First-principles data

PBEsol on HSE06 geometries predicts that substitutional ruthenium on the titanium site in rutile O2Ti (space group P42/mnm) (charge 0, spin 1, about D2h symmetry, nucleus: O with 2 Ti at 1.91 to 1.97 Å and 1 Ru at 2.00 Å, 2.0 Å from the atom with the most spin, mean of 4 alike) has a ¹⁷O hyperfine coupling (A_xx + A_yy + A_zz)/3 of -0.81 MHz, an electron–nuclear dipolar coupling constant T for ¹⁷O (A∥ = A_iso + 2T) of -4.98 MHz, a C_Q(¹⁷O) of -3.50 MHz and a site spin magnetisation (Voronoi-cell integration) of 0.061 electrons.